Calculated properties

Compound & Space group & Case & Method & Remark & E_f [eV] \\
\hline
CuIrS2 & P2_1/m & neutral S vacancy (site 2 of 2), 32-atom cell, from the pure elements & r²SCAN & doubtful: it includes the strain energy of another functional's geometry & 2.52 \\
AuInCr4S8 & F-43m & neutral native Cr interstitial, 28-atom cell, from the pure elements & PET-OMat-S (machine-learned potential) & - & 1.77 \\
Cd6S5Se & C222 & neutral Cd vacancy (next to 4 S), 24-atom cell, from the pure elements & HSE & doubtful: it includes the strain energy of another functional's geometry & 4.94 \\
Nb2CN & P3m1 & neutral Nb vacancy (site 2 of 4), 32-atom cell, from the pure elements & mBEEF & doubtful: it includes the strain energy of another functional's geometry & 2.65 \\